Calculated properties

Task: estimate the DFT (PBEsol) result for an aluminum dopant on a platinum site in In<sub>3</sub>Pt<sub>2</sub> (space group #164) (1 out of 12) (remark: doubtful).
Answer: substitution energy E<sub>sub</sub> 1.66 eV

Task: estimate the SCAN+rVV10 result for Ni<sub>3</sub>Pt (space group #12).
Answer: computed bandgap 0.00 eV

Q: What does hybrid DFT (HSE06) give for the (010) face of Al<sub>5</sub>Co<sub>6</sub>Ta (space group #65) (thickness t = 12.2 Å) (remark: doubtful)?
A: The WF is 4.69 eV.

Task: estimate the r2SCAN+rVV10 result for a neutral manganese antisite on the vanadium site in MnV<sub>2</sub>Br<sub>6</sub> (space group #12) (supercell size: 27 atoms) (remark: not the ground state).
Answer: net spin magnetisation per cell 35 Bohr magnetons and largest atomic spin magnetic moment 4.618 Bohr magnetons

Task: estimate the PET-OMAD-S (machine-learned potential) result for Zn<sub>4</sub>CaSr<sub>5</sub> (space group #123).
Answer: average volume per atom 31.4 Å3/atom

Q: What does hybrid DFT (HSE06) give for Al<sub>5</sub>NiPt<sub>2</sub>Ru<sub>2</sub> (space group #123) (remark: doubtful)?
A: The electronic density of states near the Fermi level (within about 0.2 eV) is 0.226 states/eV per atom.

Task: estimate the hybrid DFT (HSE06) result for the (10-10) face of Cd<sub>2</sub>ZnBe<sub>3</sub>Se<sub>3</sub>Te<sub>3</sub> (space group #157) (thickness t = 12.2 Å).
Answer: ionisation energy 5.95 eV

Task: estimate the DFT (PBEsol) result for a film, in (110) orientation, of ZnMgSr<sub>2</sub> (about 14 Å thick, orientation given in the ordered crystal's axes, with silver in place of the outermost zinc).
Answer: electronic density of states near the Fermi level (within about 0.2 eV) 0.800 states/eV per atom

Task: estimate the SCAN+rVV10 result for Ti<sub>4</sub>C<sub>3</sub>Sb (space group #12) (remark: doubtful: this method may have relaxed the cell to another structure than the given one).
Answer: average volume per atom 12.5 Å3/atom

Q: What does hybrid DFT (HSE06) give for a platinum dopant on a lithium site in Pb<sub>2</sub>IrLiO<sub>6</sub> (space group #146) (1 out of 4)?
A: The electronic density of states near the Fermi level (within about 0.4 eV) is 0.259 states/eV per atom.

Task: estimate the hybrid DFT (HSE06) result for the (110) face of AuMoV<sub>2</sub> (space group #123) (thickness t = 11.0 Å).
Answer: WF 4.58 eV

Q: What does hybrid DFT (HSE06) give for a hafnium dopant on a zirconium site (8-fold site) in Ir<sub>3</sub>Zr<sub>5</sub> (space group #193) (1 out of 20)?
A: The electronic density of states near the Fermi level (within about 0.4 eV) is 0.694 states/eV per atom.

Task: estimate the DFT (PBEsol) result for neutral carbon at an interstitial site in Co<sub>3</sub>ZrSi<sub>2</sub> (space group #191) (supercell size: 36 atoms).
Answer: electronic density of states near the Fermi level (within about 0.4 eV) 0.636 states/eV per atom

Q: What does DFT (PBEsol) give for a neutral zirconium antisite on the chromium site in CrTi<sub>3</sub>ZrC<sub>5</sub> (space group #160) (vs. pure elements, 40 atoms/cell)?
A: The defect formation energy is -1.04 eV.

Q: What does PET-OMat-S (machine-learned potential) give for HfScP<sub>2</sub> (space group #141) (remark: without LO-TO splitting)?
A: The top zone-centre optical mode is 343 cm⁻¹.

Task: estimate the MACE-MPA-0 (machine-learned potential) result for a rhenium dopant on a manganese site in Mn<sub>4</sub>YLaSi<sub>4</sub> (space group #123) (1 out of 12).
Answer: substitution energy E<sub>sub</sub> 0.39 eV

Task: estimate the r2SCAN+rVV10 result for HfSn<sub>2</sub>SiO<sub>6</sub> (space group #146).
Answer: computed E<sub>g</sub> (direct) 3.560 eV

Task: estimate the PET-MAD-S 1.6 (machine-learned potential) result for TaV4Mo5 (space group P4/mmm).
Answer: stiffness matrix element C44 49.50 GPa, ν<sub>H</sub> 0.334, longitudinal sound speed in the polycrystalline material 5.209 km s⁻¹, shear sound speed (polycrystalline) 2.600 km s⁻¹ and elastic-constant Debye temperature T<sub>D</sub> 352.3 K

Q: What does SevenNet-l3i5 (machine-learned potential) give for Sr<sub>4</sub>O<sub>2</sub>TeSe (space group #38)?
A: The E<sub>f</sub> is -2.25 eV per atom.

Q: What does hybrid DFT (HSE06) give for LuPdAl (space group P-62m)?
A: The computed bandgap is 0.00 eV.

Q: What does rev-vdW-DF2 give for NbTiTe (space group #129)?
A: The average volume per atom is 21.0 Å3/atom.

In the lab, TiBaO3 (P4mm) shows a band gap of 3.1 eV (undoped, approximate).
Task: estimate the hybrid DFT (HSE06) result for a silicon dopant on a titanium site in rhombohedral TiBaO<sub>3</sub> (with 7.14% silicon).
Answer: computed largest E<sub>g</sub> near the Fermi energy 4.078 eV and computed E<sub>gap</sub> (HOMO-LUMO) 4.078 eV

Q: What does DFT (r2SCAN) give for an arsenic dopant on a tellurium site in TlScTe<sub>2</sub> (space group #166) (1 out of 14)?
A: The a-axis length is 4.252 angstrom, the unit-cell edge length c is 23.83 angstrom, the average bond length at the dopant site (3 nearest neighbors) is 2.721 angstrom and the lattice volume change on a per-atom basis is -2.400 %.

Q: What does DFT (r2SCAN) give for Se substituting for Te in Sc6CrTe2 (space group P-62m) (1 in 6)?
A: The substitution energy E<sub>sub</sub> is -0.48 eV.